PBEsol run on ZnMgCdSSe2 (space group Cc, monoclinic), [010] axis strained uniaxially by -1.5% finished: lowest optical phonon at the zone centre (negative if imaginary) = 44.72 cm⁻¹, mean electronic relative permittivity = 6.063, long-wavelength refractive index (mean over directions) = 2.462
PBEsol run on TiBa2GeO6 (space group Fm-3m, cubic) (remark: without LO-TO splitting) finished: highest zone-center phonon frequency = 716 cm⁻¹
HSE06 run on ZnHg2PbTe2S2 (space group Pmm2, orthorhombic) finished: computed band gap = 0.7 eV
r2SCAN run on Al6GaBN8 (space group F-43m, cubic), under 6 GPa pressure finished: computed band gap = 3.8 eV
optB88-vdW run on AuPtIrHf (space group Pmmm, orthorhombic) finished: density of states within about 0.2 eV of the Fermi level = 0.123 states/eV per atom
LDA run on wurtzite magnesium telluride finished: computed smallest direct gap = 2.117 eV [lab value: band gap = 3.49 eV (β, wurtzite, direct)]
r2SCAN run on MgScZn4 (space group Pmmm) finished: lowest optical phonon at the zone centre (negative if imaginary) = 81.69 cm⁻¹
r2SCAN run on V3Zn (space group Cmmm) finished: computed band gap = 0.0 eV
r2SCAN run on AgLaCaSe3 (space group P21/m, monoclinic) finished: density = 5.523 g/cm³, mean distance to the nearest neighbour = 2.809 Å, lattice constant a = 8.476 Å, lattice constant b = 4.141 Å, lattice constant c = 9.220 Å, β of the conventional cell = 103.3 °
r2SCAN run on CdCN2 (cadmium cyanamide) (space group R-3m, rhombohedral) (remark: doubtful: differences from other cells or methods may come from unequal k-meshes, smearings or other settings; without LO-TO splitting) finished: highest zone-center phonon frequency = 2074 cm⁻¹
HSE06 run on Al2B2AsBi3 (space group C2, monoclinic) finished: volume = 23 Å³ per atom
PBEsol run on PtBaAs2 (space group Cmcm, orthorhombic) finished: formation energy = -0.9 eV per atom
HSE12s run on Al6InN7 (space group R3m, rhombohedral), uniaxial strain ∥ [0001]: +1%, transverse dimensions constant finished: computed band gap = 2.5 eV
r2SCAN run on BaCs2Cl4 (space group I4/mmm, tetragonal) (remark: without LO-TO splitting) finished: highest zone-center phonon frequency = 231 cm⁻¹
vdW-DF-C09 run on Hg2SnPbP4 (space group I-4) finished: lowest optical phonon at the zone centre (negative if imaginary) = 31.59 cm⁻¹
PBEsol run on K2Rb4OTe2 (space group I4/mmm, tetragonal) finished: mean electron effective mass = 0.26 electron masses